Computed values

Crystal	Space group	Case	Theory	Net moment [μB/atom]
FeRuPt4Ni4	P4mm	+0.75% biaxial strain in the (110) plane	HSE06	0.95
MoAu5	P-62m	+2% biaxial strain in (0001), no Poisson relaxation	r2SCAN	0.25
CdLa2MnO6	R3	R3 order with 43% unlike pairs	HISS	0.30
LaCe2In2	Imm2	-0.8% uniaxial strain along [100]	r2SCAN	0.38
HfTiIr2Co2Ga2	P-4m2	in the HfMnIr2Co2Ga2 lattice	HSE06	0.25
Pt3Co2	Cmmm	-	HSE06	1.12
Fe4Co4SiGe3	Cc	-	PBEsol	0.83
Co3Cu2Ni	C2/m	in the Co3Cu2Al lattice	SOGGA11	0.88
Nb2MoIrO8	Imm2	-	LDA	0.00
Fe3Pt8	C2/m	-	AM05	1.02
FeAl5	P-62m	-	HSEsol	0.29
Ru2CoPt4Cu	P4/mmm	(001)-plane biaxial strain: -1.5%	HSE06	0.95